Task: estimate the r²SCAN result for interstitial Co diffusion in alpha-aluminum oxide (R$\bar{3}$c) (path: the lowest for long-range travel within one plane, charge +1) (remark: the supercell may bias an open shell's anisotropy; not checked against measurements).
Answer: migration barrier at a hydrostatic volume change of -1.5% 3.143 eV, migration barrier at a hydrostatic volume change of +1.5% 2.862 eV, migration barrier at -2% biaxial strain in the (001) plane 3.129 eV, migration barrier at +2% biaxial strain in the (001) plane 2.835 eV, migration barrier at -1% strain under uniaxial stress along [100] in the most favourable orientation 2.991 eV and migration barrier at +1% strain under uniaxial stress along [100] in the most favourable orientation 2.917 eV

Q: What does r²SCAN give for interstitial As diffusion in monoclinic hafnia (P2$_{1}$/c) (path: the lowest for long-range travel along one line, charge +3) (remark: not checked against measurements)?
A: The migration barrier at a hydrostatic volume change of -1.5% is 3.397 eV, the migration barrier at a hydrostatic volume change of +1.5% is 3.242 eV, the migration barrier at -2% biaxial strain in the (001) plane is 3.357 eV, the migration barrier at +2% biaxial strain in the (001) plane is 3.181 eV, the migration barrier at -1% strain under uniaxial stress along [100] is 3.326 eV and the migration barrier at +1% strain under uniaxial stress along [100] is 3.314 eV.

Task: estimate the r²SCAN result for Cu migration by the interstitial mechanism in cubic Sc2O3 (Ia-3) (path: the lowest for long-range travel, charge +1) (remark: a rival form or path lies close; not checked against measurements).
Answer: migration barrier at a hydrostatic volume change of -1.5% 0.189 eV, migration barrier at a hydrostatic volume change of +1.5% 0.162 eV, migration barrier at -2% biaxial strain in the (001) plane in the most favourable orientation 0.130 eV, migration barrier at +2% biaxial strain in the (001) plane in the most favourable orientation 0.069 eV, migration barrier at -1% strain under uniaxial stress along [110] in the most favourable orientation 0.137 eV and migration barrier at +1% strain under uniaxial stress along [110] in the most favourable orientation 0.137 eV

Q: What does GGA-PBEsol give for B migration by the interstitial mechanism in MnP-type NiSi (Pnma) (path: the lowest for long-range travel along one line) (remark: a rival form or path lies close; not checked against measurements)?
A: The migration barrier at a hydrostatic volume change of -1.5% is 1.091 eV, the migration barrier at a hydrostatic volume change of +1.5% is 0.943 eV, the migration barrier at -2% biaxial strain in the (001) plane is 1.103 eV, the migration barrier at +2% biaxial strain in the (001) plane is 0.968 eV, the migration barrier at -1% strain under uniaxial stress along [100] is 1.048 eV and the migration barrier at +1% strain under uniaxial stress along [100] is 0.984 eV.